Calculations on CaPO₃F·2H₂O (space group P1̄) with r2SCAN+rVV10 yield a valence band DOS mass of 12 m0, a hole effective density of states (Nv) at room temperature of 1e+21 cm^-3 and an energy separation between the two highest valence bands of 0.07 eV. With r2SCAN+rVV10, we obtain for CuHP₂O₆ (space group C2/c) a valence band DOS mass of 7.0 m0, a hole effective density of states (Nv) at room temperature of 4.6e+20 cm^-3 and an energy separation between the two highest valence bands of 0.48 eV. Calculations on NaTaOCl₄ (space group C2) with r2SCAN+rVV10 yield a valence band DOS mass of 12 m0, a hole effective density of states (Nv) at room temperature of 1e+21 cm^-3 and an energy separation between the two highest valence bands of 0.06 eV. Calculations on CdSb₂F₈ (space group C2/m) with r2SCAN+rVV10 yield a valence band DOS mass of 7.5 m0, a hole effective density of states (Nv) at room temperature of 5.1e+20 cm^-3 and an energy separation between the two highest valence bands of 0.21 eV. Calculations on GdSbBr₆ (space group C2) with r2SCAN+rVV10 yield a valence band DOS mass of 3.2 m0, a hole effective density of states (Nv) at room temperature of 1.5e+20 cm^-3, a separation of the two highest valence bands in the VBM spin channel of 0.74 eV and a depth of the opposite-spin valence-band top below the VBM of 0.01 eV. With r2SCAN+rVV10, we obtain for mercuric telluride (HgTe) (space group Pnma) a valence band DOS mass of 0.42 m0, a hole effective density of states (Nv) at room temperature of 6.8e+18 cm^-3 and an energy separation between the two highest valence bands of 0.26 eV. Calculations on PbGa2UCl8 (space group P2/m) with r2SCAN+rVV10 yield a valence band DOS mass of 9.2 m0, a hole effective density of states (Nv) at room temperature of 7e+20 cm^-3, a separation of the two highest valence bands in the VBM spin channel of 0.00 eV and a depth of the opposite-spin valence-band top below the VBM of 0.40 eV. With r2SCAN+rVV10, we obtain for GaVSe₃ (space group P2₁/m) a valence band DOS mass of 1.9 m0, a hole effective density of states (Nv) at room temperature of 6.4e+19 cm^-3 and a separation of the two highest valence bands in the VBM spin channel of 0.20 eV. Calculations on TlCu₂SnBr₈ (space group P1̄) with r2SCAN+rVV10 yield a valence band DOS mass of 6.4 m0, a hole effective density of states (Nv) at room temperature of 4e+20 cm^-3 and a separation of the two highest valence bands in the VBM spin channel of 0.10 eV. Calculations on ZrSe₂IBr (space group P1̄) with r2SCAN+rVV10 yield a valence band DOS mass of 3.3 m0, a hole effective density of states (Nv) at room temperature of 1.5e+20 cm^-3 and an energy separation between the two highest valence bands of 0.24 eV. Calculations on MnSnBr₄ (space group C2/m) with r2SCAN+U+rVV10 yield a valence band DOS mass of 0.87 m0, a hole effective density of states (Nv) at room temperature of 2e+19 cm^-3 and a separation of the two highest valence bands in the VBM spin channel of 0.32 eV. With r2SCAN+rVV10, we obtain for AsS (space group Pbcn) a valence band DOS mass of 1.4 m0, a hole effective density of states (Nv) at room temperature of 4.1e+19 cm^-3 and an energy separation between the two highest valence bands of 0.00 eV. Calculations on C₁₀H₈AgClN₂ (space group C2/c) with r2SCAN+rVV10 yield a valence band DOS mass of 6.7 m0, a hole effective density of states (Nv) at room temperature of 4.4e+20 cm^-3 and an energy separation between the two highest valence bands of 0.00 eV. With r2SCAN+rVV10, we obtain for GdCl3 (space group Cmcm) a valence band DOS mass of 1.6 m0, a hole effective density of states (Nv) at room temperature of 5.3e+19 cm^-3, a separation of the two highest valence bands in the VBM spin channel of 0.14 eV and a depth of the opposite-spin valence-band top below the VBM of 0.01 eV. With r2SCAN+rVV10, we obtain for haidingerite (CaHAsO₄·H₂O) a valence band DOS mass of 15 m0, a hole effective density of states (Nv) at room temperature of 1.5e+21 cm^-3 and an energy separation between the two highest valence bands of 0.00 eV. Calculations on KPI₄ (space group C2) with r2SCAN+rVV10 yield a valence band DOS mass of 5.0 m0, a hole effective density of states (Nv) at room temperature of 2.8e+20 cm^-3 and an energy separation between the two highest valence bands of 0.24 eV. With r2SCAN, we obtain for Bi3O2F5 (space group Pnma) a valence band DOS mass of 15 m0, a hole effective density of states (Nv) at room temperature of 1.4e+21 cm^-3 and an energy separation between the two highest valence bands of 0.00 eV. Calculations on scandium thiophosphate (ScPS₄) (space group P1̄) with r2SCAN+rVV10 yield a valence band DOS mass of 2.3 m0, a hole effective density of states (Nv) at room temperature of 9e+19 cm^-3 and an energy separation between the two highest valence bands of 0.01 eV. With r2SCAN+U+rVV10, we obtain for Fe₂Cl₃F (space group C2/m) a valence band DOS mass of 11 m0, a hole effective density of states (Nv) at room temperature of 8.7e+20 cm^-3 and a separation of the two highest valence bands in the VBM spin channel of 0.00 eV. With r2SCAN+rVV10, we obtain for FrH₄I₃ (space group C2/m) a valence band DOS mass of 2.3 m0, a hole effective density of states (Nv) at room temperature of 9e+19 cm^-3 and an energy separation between the two highest valence bands of 0.19 eV. With r2SCAN+rVV10, we obtain for C₅H₅CdIN₆O (space group P2₁/c) a valence band DOS mass of 13 m0, a hole effective density of states (Nv) at room temperature of 1.2e+21 cm^-3 and an energy separation between the two highest valence bands of 0.00 eV. Calculations on C₁₈H₁₈AuN₆NaO₂S₆ (space group P1̄) with r2SCAN+rVV10 yield a valence band DOS mass of 4.8 m0, a hole effective density of states (Nv) at room temperature of 2.6e+20 cm^-3 and an energy separation between the two highest valence bands of 0.38 eV. With r2SCAN+rVV10, we obtain for PtSe2Br2 (space group C2/m) a valence band DOS mass of 1.4 m0, a hole effective density of states (Nv) at room temperature of 4.4e+19 cm^-3 and an energy separation between the two highest valence bands of 0.17 eV. Calculations on MnICl (space group P2₁/m) with r2SCAN+U+rVV10 yield a valence band DOS mass of 1.6 m0, a hole effective density of states (Nv) at room temperature of 5.3e+19 cm^-3 and a separation of the two highest valence bands in the VBM spin channel of 0.06 eV.